crystal	system	functional	remark	result
a-InGaZnO₄ cooled at a rate of 3 × 10¹² K/s	In atom (bonded to 5 O and 1 H; to 6 O without the defect; 1.94 Å from the defect) at an O vacancy holding one H (charge +1; as H on metal; the missing O was bonded to 2 In and 2 Zn; nearest metals Zn at 1.9 Å, In at 2.0 Å, Zn at 2.3 Å, In at 2.4 Å and Ga at 3.4 Å)	HSE06 on r2SCAN geometries	such values missed their lab check, which had only other elements; a learned potential made the glass	¹¹⁵In C_Q 194 MHz
amorphous InGaO_x (In/Ga = 2/1)	In atom (bonded to 5 O; 3.63 Å from the defect) at an O vacancy holding one H (charge +1; as H on metal; the missing O was bonded to 2 In and 1 Ga; nearest metals Ga at 1.9 Å, In at 2.1 Å, In at 2.2 Å, In at 3.4 Å and In at 3.6 Å)	LAK on r2SCAN geometries	such values missed their lab check, which had only other elements; a learned potential made the glass	¹¹⁵In C_Q 306 MHz
amorphous oxide with a metal composition of In:Ga:Zn = 3:1:1	In atom (bonded to 6 O; 3.57 Å from the defect) at an O vacancy (charge +2; the missing O was bonded to 2 In and 1 Ga; nearest metals Ga at 1.7 Å, In at 2.1 Å, In at 2.3 Å, In at 3.2 Å and Ga at 3.3 Å)	LAK on r2SCAN geometries	such values missed their lab check, which had only other elements; a learned potential made the glass; the sign means little, as η is near 1	¹¹⁵In C_Q 212 MHz
amorphous InGaO_x (In/Ga = 3/1)	In atom (with a share of the trapped electrons; neighbours O at 2.11, 2.17 and 2.19 Å; nearest metal In at 2.80 Å; 3.25 Å from the defect) at interstitial H (charge -1; as a hydroxyl; nearest metals In at 2.6 Å, In at 2.6 Å, In at 3.0 Å, In at 3.0 Å and Ga at 3.2 Å)	LAK on r2SCAN geometries	such values missed their lab check, which had only other elements; a learned potential made the glass; it may ionize in a larger cell; metals trap two of the electrons, and in HSE06 such forms are almost never as stable as charge +1; includes a lasting rearrangement of the glass	¹¹⁵In C_Q -341 MHz; asymmetry parameter of the nuclear quadrupole interaction 0.22
amorphous In-Zn oxide (In:Zn = 2:1)	In atom (neighbours O at 2.10, 2.13, 2.16, 2.16, 2.22 and 2.54 Å; nearest metal In at 3.13 Å; 2.95 Å from the defect) at interstitial H (charge +1; as a hydroxyl; nearest metals In at 2.6 Å, Zn at 2.6 Å, In at 2.7 Å, In at 2.7 Å and In at 3.0 Å)	LAK on r2SCAN geometries	such values missed their lab check, which had only other elements; a learned potential made the glass; includes a lasting rearrangement of the glass	¹¹⁵In C_Q 251 MHz; asymmetry parameter of the nuclear quadrupole interaction 0.08
amorphous oxide with a metal composition of In:Ga:Zn = 3:2:1	In atom (bonded to 5 O at 2.05 to 2.26 Å), quenched, defect-free, sample ID 8	DFT (r2SCAN)	such values missed their lab check, which had only other elements; a learned potential made the glass	¹¹⁵In C_Q -140 MHz; asymmetry parameter of the nuclear quadrupole interaction 0.74
In₂O₃ in the amorphous state	In atom (bonded to 5 O; 2.66 Å from the defect) at interstitial H (charge -1; as a hydroxyl; nearest metals In at 2.6 Å, In at 2.7 Å, In at 2.8 Å, In at 2.8 Å and In at 2.9 Å)	HSE06 on r2SCAN geometries	such values missed their lab check, which had only other elements; a learned potential made the glass; metals trap two of the electrons, and in HSE06 such forms are almost never as stable as charge +1; includes a lasting rearrangement of the glass; the sign means little, as η is near 1	¹¹⁵In C_Q 351 MHz
amorphous oxide with a metal composition of In:Ga:Zn = 4:1:1	In atom (bonded to 4 O; 2.56 Å from the defect) at interstitial H (charge +1; as a hydroxyl; nearest metals Zn at 2.4 Å, Ga at 2.5 Å, In at 2.6 Å, In at 2.8 Å and In at 2.9 Å)	DFT (r2SCAN)	such values missed their lab check, which had only other elements; a learned potential made the glass	¹¹⁵In C_Q -268 MHz; asymmetry parameter of the nuclear quadrupole interaction 0.08
amorphous In-Zn oxide (In:Zn = 5:1)	In atom (bonded to 5 O at 2.04 to 2.18 Å), defect-free, quenched sample 3	DFT (r2SCAN)	such values missed their lab check, which had only other elements; a learned potential made the glass	¹¹⁵In C_Q 111 MHz; asymmetry parameter of the nuclear quadrupole interaction 0.72
amorphous oxide with a metal composition of In:Ga:Zn = 5:1:3	In atom (neighbours O at 2.09, 2.18, 2.27, 2.28 and 2.38 Å; H at 1.79 Å; nearest metal Zn at 2.95 Å; 1.79 Å from the defect) at an O vacancy with one H 3.0 Å away (charge -1; as H on metal; the missing O was bonded to 1 Ga and 2 Zn; the metals nearest to the vacant site are Ga at 1.6 Å, Zn at 1.7 Å, Zn at 2.0 Å, Zn at 3.0 Å and Zn at 3.2 Å)	LAK on r2SCAN geometries	such values missed their lab check, which had only other elements; a learned potential made the glass; it may ionize in a larger cell; metals trap two of the electrons, and in HSE06 such forms are almost never as stable as charge +1	¹¹⁵In C_Q -335 MHz; asymmetry parameter of the nuclear quadrupole interaction 0.59
amorphous oxide with a metal composition of In:Ga:Zn = 5:1:6	In atom (bonded to 5 O at 2.02 to 2.26 Å), quenched, defect-free, sample ID 7	HSE06 on r2SCAN geometries	such values missed their lab check, which had only other elements; a learned potential made the glass	¹¹⁵In C_Q 190 MHz
amorphous oxide with a metal composition of In:Ga:Zn = 1:3:6	In atom (with a share of the trapped electrons; neighbours O at 2.14, 2.16 and 2.26 Å; nearest metal Zn at 2.56 Å; 3.63 Å from the defect) at interstitial H (charge -1; as a hydroxyl; nearest metals Zn at 2.3 Å, Zn at 2.4 Å, Ga at 2.6 Å, Zn at 2.6 Å and In at 3.0 Å)	HSE06 on r2SCAN geometries	such values missed their lab check, which had only other elements; a learned potential made the glass; metals trap two of the electrons, and in HSE06 such forms are almost never as stable as charge +1; includes a lasting rearrangement of the glass	¹¹⁵In C_Q 406 MHz; asymmetry parameter of the nuclear quadrupole interaction 0.83
amorphous oxide with a metal composition of In:Ga:Zn = 1:3:2	In atom (neighbours O at 2.03, 2.07, 2.19, 2.22 and 2.27 Å; nearest metal Ga at 3.05 Å; 2.29 Å from the defect) at an O vacancy (charge +2; the missing O was bonded to 2 In, 1 Ga and 1 Zn; nearest metals Zn at 2.2 Å, In at 2.3 Å, In at 2.3 Å, Ga at 2.9 Å and Ga at 3.2 Å)	HSE06 on r2SCAN geometries	such values missed their lab check, which had only other elements; a learned potential made the glass	¹¹⁵In C_Q -127 MHz; asymmetry parameter of the nuclear quadrupole interaction 0.48
amorphous oxide with a metal composition of In:Ga:Zn = 1:4:1	In atom (with a share of the trapped electrons; neighbours O at 2.16, 2.20 and 2.28 Å; nearest metal Ga at 2.83 Å; 2.54 Å from the defect) at interstitial H (charge -1; as a hydroxyl; nearest metals Ga at 2.4 Å, Ga at 2.5 Å, In at 2.5 Å, Ga at 3.3 Å and Ga at 3.5 Å)	HSE06 on r2SCAN geometries	such values missed their lab check, which had only other elements; a learned potential made the glass; the structure isn't a minimum in HSE06; metals trap two of the electrons, and in HSE06 such forms are almost never as stable as charge +1; includes a lasting rearrangement of the glass	¹¹⁵In C_Q -270 MHz; asymmetry parameter of the nuclear quadrupole interaction 0.45
amorphous oxide with a metal composition of In:Ga:Zn = 2:1:3	In atom (with a share of the trapped electrons; neighbours O at 2.12, 2.37, 2.39, 2.40 and 2.50 Å; nearest metal Zn at 2.70 Å; 2.66 Å from the defect) at interstitial H (charge -1; as a hydroxyl; nearest metals Zn at 2.5 Å, Zn at 2.5 Å, In at 2.7 Å, Ga at 2.7 Å and Zn at 3.2 Å)	LAK on r2SCAN geometries	such values missed their lab check, which had only other elements; a learned potential made the glass; it may ionize in a larger cell; metals trap two of the electrons, and in HSE06 such forms are almost never as stable as charge +1	¹¹⁵In C_Q -229 MHz; asymmetry parameter of the nuclear quadrupole interaction 0.38
amorphous oxide with a metal composition of In:Ga:Zn = 2:3:1	In atom (bonded to 5 O; 2.28 Å from the defect) at an O vacancy (charge 0; the missing O was bonded to 2 In, 1 Ga and 1 Zn; nearest metals Zn at 1.4 Å, In at 1.8 Å, In at 2.3 Å, Ga at 2.7 Å and Ga at 3.8 Å)	HSE06 on r2SCAN geometries	such values missed their lab check, which had only other elements; a learned potential made the glass	¹¹⁵In C_Q 218 MHz
amorphous InGaO_x (In/Ga = 1/1)	In atom (neighbours O at 2.04, 2.10, 2.10, 2.21, 2.30 and 2.32 Å; nearest metal Ga at 2.85 Å; 3.93 Å from the defect) at an O vacancy (charge +2; the missing O was bonded to 1 In and 2 Ga; nearest metals Ga at 1.7 Å, Ga at 1.8 Å, In at 2.1 Å, Ga at 2.9 Å and Ga at 3.2 Å)	LAK on r2SCAN geometries	such values missed their lab check, which had only other elements; a learned potential made the glass; includes a lasting rearrangement of the glass	¹¹⁵In C_Q 239 MHz; asymmetry parameter of the nuclear quadrupole interaction 0.54
amorphous In-Ga oxide (In:Ga = 1:5)	In atom (bonded to 6 O; 3.49 Å from the defect) at an O vacancy (charge 0; the missing O was bonded to 3 Ga; nearest metals Ga at 1.5 Å, Ga at 2.0 Å, Ga at 2.1 Å, In at 3.5 Å and Ga at 3.7 Å)	HSE06 on r2SCAN geometries	such values missed their lab check, which had only other elements; a learned potential made the glass	¹¹⁵In C_Q 122 MHz
amorphous In-Ga-Zn oxide (In:Ga:Zn = 1:1:2)	In atom (bonded to 5 O; 3.20 Å from the defect) at an O vacancy holding two H (charge 0; as two H on metals; the missing O was bonded to 1 Ga and 2 Zn; nearest metals Ga at 1.9 Å, Zn at 1.9 Å, Zn at 2.1 Å, Zn at 3.1 Å and Ga at 3.3 Å)	HSE06 on r2SCAN geometries	such values missed their lab check, which had only other elements; a learned potential made the glass	¹¹⁵In C_Q 127 MHz